Calculated properties

formula & space group & system & functional & volume per atom [Å3/atom] \\
\hline
AuKRbAs & Ama2, no. 40 & - & SCAN+rVV10 & 30.5 \\
CdCu$_2$SiS$_2$Te$_2$ & Fmm2, no. 42 & at 2 GPa & r²SCAN & 22.6 \\
InSc & P4/mmm, no. 123 & - & r²SCAN & 22.3 \\
Cu$_2$Rh & Fd$\bar{3}$m, no. 227 & - & HSE & 12.6 \\
TaRhNi2 & P4/mmm & - & r²SCAN+rVV10+SOC & 12.7 \\
Al$_4$Ir$_2$MoNb & P$\bar{4}$m2, no. 115 & - & HSE & 15.2 \\
Sr$_4$As$_2$HBr & R$\bar{3}$m, no. 166 & - & LDA & 27.5 \\
RuCa$_2$N$_2$ & I4/mmm, no. 139 & - & SCAN+rVV10 & 15.9 \\
HfV3C4 & Pmm2 & - & vdW-DF-C09 & 12.2 \\
RuZr$_2$Si$_2$ & P4/mbm, no. 127 & - & rSCAN & 16.6 \\
Cd$_2$Sn$_2$SSe$_3$ & R3m, no. 160 & - & GGA-PBEsol & 23.6 \\
Al$_2$PtCo & Pmc2$_1$, no. 26 & - & GGA-PBEsol & 13.5 \\